Calculated properties

Crystal, Symmetry, Case, Method, Remark, Result
Zr4Si4Se3S, I4mm, -, PET-OMAD-S (machine-learned potential), -, enthalpy of formation -1.22 eV per atom
Co2GaGe, Fm-3m, +3% biaxial strain in the (001) plane, r2SCAN+SOC, -, density of states N(E) averaged over approximately EF ± 0.2 eV 0.329 states/eV per atom; highest spin magnetic moment among all atomic sites 0.834 Bohr magnetons; maximum absolute site-resolved orbital moment m_orb 0.028 Bohr magnetons
VSeBr, P21/m, -, optB88-vdW, -, magnetic moment 0.67 Bohr magnetons per atom
Zr3TaC2N2, R-3m, -, HSE06 hybrid DFT, -, bulk elastic modulus 281 GPa
aluminum nitride, Fm-3m, -1% biaxial strain in the (110) plane, DFT-LDA, -, energy difference ΔE with respect to the unstrained lattice 3.931 meV per atom; avg. in-plane stress (+ = tension) -7.469 GPa
Mo2Rh, Fd-3m, -, r2SCAN meta-GGA, -, density of states N(E) averaged over approximately EF ± 0.2 eV 0.598 states/eV per atom
CoNi2Al, R-3m, on the lattice of CoNi2Cu, rev-vdW-DF2, -, density of states N(E) averaged over approximately EF ± 0.2 eV 0.950 states/eV per atom; mean Fermi speed 2.942 10⁵ m/s; spin polarisation in the vicinity of the Fermi level -45.31 %; highest spin magnetic moment among all atomic sites 1.554 Bohr magnetons
Sb3PS2Se4, Cm, -, r2SCAN+D3(BJ), doubtful: it relaxed to a cell whose proportions differ from the given one's by over 8%, enthalpy of formation -0.20 eV per atom
LaAgO3, Ama2, on the lattice of LaCuO3, HSE06 hybrid DFT, doubtful: two programs disagree under PBEsol, theoretical band-gap energy 2.94 eV
AlGeTe3, P-31m, -, rVV10, without LO-TO splitting, top zone-centre optical mode 266 cm^-1
HfZr2SiO8, P-42m, -, DFT (PBEsol), without LO-TO splitting, top zone-centre optical mode 803 cm^-1
VSeCl, C2/m, -, r2SCAN+D3(BJ), doubtful: it relaxed to a cell whose proportions differ from the given one's by over 8%, wavenumber of the lowest-lying optical phonon at the Brillouin zone centre (negative if imaginary) 104.5 cm^-1
PtB, C2/m, -, WC, -, theoretical band-gap energy 0.00 eV
MoRh, R-3m, -, RPA@r2SCAN, -, enthalpy of formation -0.02 eV per atom
SnGeAs2, Cm, -, r2SCAN+D3(BJ), -, average bond length from Ge to its 4 closest atoms 2.522 Å; average bond length from Sn to its 4 closest atoms 2.635 Å
TaTiGe2Si2, C2, on the lattice of ZrTiGe2Si2, DFT (PBEsol), -, theoretical band-gap energy 0.00 eV
Ag8SeF6, R-3, -, SevenNet-0 (machine-learned potential), -, enthalpy of formation -0.82 eV per atom
NaMnSe2, I-4m2, -, r2SCAN meta-GGA, -, density of states N(E) averaged over approximately EF ± 0.2 eV 0.359 states/eV per atom; mean Fermi speed 3.991 10⁵ m/s; spin polarisation in the vicinity of the Fermi level 99.97 %; highest spin magnetic moment among all atomic sites 4.036 Bohr magnetons
TaAu3, I4/mmm, -, DFT (PBEsol), -, density of states N(E) averaged over approximately EF ± 0.2 eV 0.370 states/eV per atom; mean Fermi speed 5.459 10⁵ m/s; direction-averaged ωp 4.320 eV; in-plane Drude plasma frequency 4.344 eV; intraband plasma frequency ωp (E ∥ c) 4.272 eV; direction-averaged ρλ 15.82 10⁻¹⁶ Ω m²
NbTiMo2, F-43m, -, HSE06 hybrid DFT, -, enthalpy of formation -0.02 eV per atom
PbSnS2, R-3m, -, r2SCAN meta-GGA, -, wavenumber of the lowest-lying optical phonon at the Brillouin zone centre (negative if imaginary) -51.08 cm^-1
La2Au4ZnGaIn2, C222, -, r2SCAN meta-GGA, -, wavenumber of the lowest-lying optical phonon at the Brillouin zone centre (negative if imaginary) 33.44 cm^-1
Sc2LiGa3, P3m1, -, r2SCAN+SOC, -, cell volume per atom 17.8 Å3/atom
LuTiGe4, Amm2, -, DFT (PBEsol), doubtful: it relaxed to a cell whose proportions differ from the given one's by over 8%, enthalpy of formation -0.57 eV per atom